Computed values

HISS+SOC run on Cd4Zn2Se5Te (space group P3m1, no. 156) finished: computed band gap = 0.8 eV
DFT (r2SCAN) run on WMoC2 (space group Pmm2, no. 25) finished: density of states within about 0.2 eV of the Fermi level = 0.174 states/eV per atom, mean Fermi velocity = 5.105 10⁵ m/s